| crystal | case | functional | remark | result |
|---|---|---|---|---|
| aqueous cleavage of the Si-H bond of Si(OSiH3)3-H (a cluster model of silicon's native oxide) by HF with acetic acid | 3 extra explicit H2O, [preassociated etchant] = 1 M, associative mechanism | ωB97M-V/SMD//B3LYP-D4 | this method missed its lab check; the change with temperature is unreliable | largest free energy barrier at 80 °C measured from the reactants or any preceding minimum 92.9 kJ/mol; log10 of the Eyring rate constant per bond (s⁻¹) at 80 °C and 1 M preassociated etchant -0.9 |
| aqueous GeF3-H + HF reaction (Ge-H cleavage) | 3 additional explicit water molecules, 1 M etchant, associative mechanism | ωB97M-V/SMD//B3LYP-D4 | this method missed its lab check; the change with temperature is unreliable; ωB97M-V's barriers for Ge and SiGe are far above those from measured etch rates | largest free energy barrier at 80 °C measured from the reactants or any preceding minimum 94.0 kJ/mol; log₁₀(k_TST/s⁻¹) per bond (80 °C, [etchant] = 1 M) -1.0 |
| acid hydrolysis of the Si–O bond in Si(OH)3-OHf(OH)3 (hafnium silicate cluster model) with H3O⁺ in aqueous solution | 3 additional explicit water molecules, 1 M etchant, associative mechanism | ωB97M-V/SMD//B3LYP-D4 | this method missed its lab check; the change with temperature is unreliable; the metal has fewer neighbors than in many solids, so may react far more easily than its film; the metal may hold too few waters; forms with a further bridge, which can be much lower, were left out | largest free energy barrier at 80 °C measured from the reactants or any preceding minimum 76.2 kJ/mol; log₁₀(k_TST/s⁻¹) per bond (80 °C, [etchant] = 1 M) 1.6; largest free energy barrier at 160 °C measured from the reactants or any preceding minimum 78.0 kJ/mol; log₁₀(k_TST/s⁻¹) per bond (160 °C, [etchant] = 1 M) 3.6 |
| NH4⁺-assisted Si–O cleavage by aqueous HF2⁻ in the Si(OSiH3)2F-OSiH3 model of SiO2 | 3 extra explicit H2O, [preassociated etchant] = 1 M, associative mechanism | ωB97M-V/SMD//B3LYP-D4 | this method missed its lab check; the change with temperature is unreliable | largest free energy barrier at 80 °C measured from the reactants or any preceding minimum 65.5 kJ/mol; log10 of the Eyring rate constant per bond (s⁻¹) at 80 °C and 1 M preassociated etchant 3.2 |
| aqueous cleavage of the Hf-O bond of Hf(OH)3-OAl(OH)2(H2O) (a cluster model of doped or mixed HfO2) by HCl | microsolvated by 3 additional H2O, c(preassociated etchant) = 1 mol/L, entering ligand first adds to the metal center | ωB97M-V/SMD//B3LYP-D4 | this method missed its lab check; the change with temperature is unreliable; the metal has fewer neighbors than in many solids, so may react far more easily than its film; the metal may hold too few waters; ωB97M-V's barriers on metals are below measured ones; forms with a further bridge, which can be much lower, were left out | largest free energy barrier at 80 °C measured from the reactants or any preceding minimum 58.7 kJ/mol; log10 of the Eyring rate constant per bond (s⁻¹) at 80 °C and 1 M preassociated etchant 4.2 |
| F⁻-induced Si–Si bond scission in the silicon model cluster SiF3–SiH3 in water | 3 additional explicit water molecules, 1 M etchant, associative mechanism | ωB97M-V/SMD//B3LYP-D4 | this method missed its lab check; the change with temperature is unreliable | largest free energy barrier at 80 °C measured from the reactants or any preceding minimum 75.7 kJ/mol; log₁₀(k_TST/s⁻¹) per bond (80 °C, [etchant] = 1 M) 1.7 |
| Si–N bond cleavage by aqueous H2F3⁻ in the silicon nitride cluster model Si(OH)3-N(SiH3)2 | 3 additional explicit water molecules, 1 M etchant, associative mechanism | ωB97M-V/SMD//B3LYP-D4 | this method missed its lab check; the change with temperature is unreliable; ωB97M-V's Si-N barriers are far below those from measured etch rates | largest free energy barrier at 80 °C measured from the reactants or any preceding minimum 62.4 kJ/mol; log₁₀(k_TST/s⁻¹) per bond (80 °C, [etchant] = 1 M) 3.6 |
| silicon nitride wet-etch step in which water, aided by H2SO4, cleaves the Si-N bond of the model cluster Si(NHSiH3)2F-NHSiH3 in aqueous solution | 3 extra explicit H2O, [preassociated etchant] = 1 M, associative mechanism | ωB97M-V/SMD//B3LYP-D4 | this method missed its lab check; the change with temperature is unreliable; ωB97M-V's Si-N barriers are far below those from measured etch rates | Gibbs free energy of activation ΔG‡ at 80 °C for the greatest climb from the reactants or any previously reached minimum (whether or not on the path) 70.9 kJ/mol; log10 of the Eyring rate constant per bond (s⁻¹) at 80 °C and 1 M preassociated etchant 2.4; Gibbs free energy of activation ΔG‡ at 160 °C for the greatest climb from the reactants or any previously reached minimum (whether or not on the path) 73.8 kJ/mol; log10 of the Eyring rate constant per bond (s⁻¹) at 160 °C and 1 M preassociated etchant 4.1 |
| acidic hydrolysis of the SiC or SiCO cluster model Si(OH)3-C(SiH3)3 at its Si–C bond by H3O⁺ in the aqueous phase | 3 additional explicit water molecules, 1 M etchant, associative mechanism | ωB97M-V/SMD//B3LYP-D4 | this method missed its lab check; the change with temperature is unreliable; probably too high, as the hydronium must stay beside the bond | largest free energy barrier at 80 °C measured from the reactants or any preceding minimum 188.4 kJ/mol; log₁₀(k_TST/s⁻¹) per bond (80 °C, [etchant] = 1 M) -15.0; largest free energy barrier at 160 °C measured from the reactants or any preceding minimum 205.8 kJ/mol; log₁₀(k_TST/s⁻¹) per bond (160 °C, [etchant] = 1 M) -11.9 |
| aqueous cleavage of the Si-O bond of Si(C3H7)(OH)2-OSiH3 (a cluster model of a low-k film or a silane's monolayer) by water (helped by H3PO4) | 3 additional explicit water molecules, 1 M etchant, associative mechanism | ωB97M-V/SMD//B3LYP-D4 | this method missed its lab check; the change with temperature is unreliable | largest free energy barrier at 80 °C measured from the reactants or any preceding minimum 104.3 kJ/mol; log₁₀(k_TST/s⁻¹) per bond (80 °C, [etchant] = 1 M) -2.6; largest free energy barrier at 160 °C measured from the reactants or any preceding minimum 121.3 kJ/mol; log₁₀(k_TST/s⁻¹) per bond (160 °C, [etchant] = 1 M) -1.7 |
| aqueous cleavage of the Si-O bond of Si(OH)3-OH by water (helped by H3PO4) | 3 additional explicit water molecules, 1 M etchant, associative mechanism | ωB97M-V/SMD//B3LYP-D4 | this method missed its lab check; the change with temperature is unreliable | largest free energy barrier at 80 °C measured from the reactants or any preceding minimum 90.7 kJ/mol; log₁₀(k_TST/s⁻¹) per bond (80 °C, [etchant] = 1 M) -0.6; largest free energy barrier at 160 °C measured from the reactants or any preceding minimum 108.3 kJ/mol; log₁₀(k_TST/s⁻¹) per bond (160 °C, [etchant] = 1 M) -0.1 |
| aqueous cleavage of the Si-N bond of SiF2-NH in the ring SiF2NH(SiH2NH)2 (a cluster model of silicon nitride) by HF with H3O⁺ | 3 extra explicit H2O, [preassociated etchant] = 1 M, associative mechanism | ωB97M-V/SMD//B3LYP-D4 | this method missed its lab check; the change with temperature is unreliable; rough, as its top isn't a saddle; ωB97M-V's Si-N barriers are far below those from measured etch rates | largest free energy barrier at 80 °C measured from the reactants or any preceding minimum 39.4 kJ/mol; log10 of the Eyring rate constant per bond (s⁻¹) at 80 °C and 1 M preassociated etchant 7.0 |